First-principles data

crystal & symmetry & case & functional & remark & formation energy [eV/atom] & measured \\
\hline
Sn$_4$C$_3$Ge & R3m, #160 & - & SevenNet-0 (machine-learned potential) & doubtful: it includes the strain energy of another functional's geometry & 0.75 & - \\
Hf$_2$NbMoN$_4$ & P$\bar{6}$m2, #187 & - & PBEsol & - & -1.34 & - \\
AgScSe2 & I41/amd & - & PET-MAD-S 1.6 (machine-learned potential) & - & -1.25 & - \\
Sr3Co2S5Cl2 & I4/mmm & - & rev-vdW-DF2 & - & -1.50 & - \\
AlWCo$_6$ & P$\bar{6}$m2, #187 & - & PBEsol & - & -0.13 & - \\
Cd6SSe4Te & P3m1 & - & MACE-MPA-0 (machine-learned potential) & - & -0.60 & - \\
HfN & P63/mmc & started as NiAs type & PBEsol & - & -1.61 & HfN (Fm-3m): formation enthalpy -374 kJ/mol (298 K) \\
WMoS$_3$Te & P2$_1$/m, #11 & - & r2SCAN & doubtful: it includes the strain energy of another functional's geometry & -0.74 & - \\
Re$_3$SnC & Pm$\bar{3}$m, #221 & - & optB86b-vdW & - & 0.49 & - \\
Ru$_7$Ir$_3$ & P$\bar{6}$m2, #187 & - & PBEsol & - & 0.00 & - \\
In$_2$GaAlSe$_6$ & Cm, #8 & - & PBE & doubtful: it includes the strain energy of another functional's geometry & -0.51 & - \\
H$_2$Sb$_2$TiO$_6$ & P$\bar{3}$m1, #164 & - & MACE-MPA-0+D3(BJ) (machine-learned potential) & - & -1.31 & - \\
Sn$_2$BiTaO$_6$ & Pmm2, #25 & - & r2SCAN+rVV10 & doubtful: it includes the strain energy of another functional's geometry & -1.82 & - \\
Ga$_4$AlSbAs$_4$ & I$\bar{4}$m2, #119 & - & PBEsol & - & -0.28 & - \\
HfAgSn & P$\bar{6}$2m, #189 & - & r2SCAN & - & -0.08 & - \\
VMoTe$_4$ & P$\bar{6}$m2, #187 & - & PBE & doubtful: it includes the strain energy of another functional's geometry & -0.25 & - \\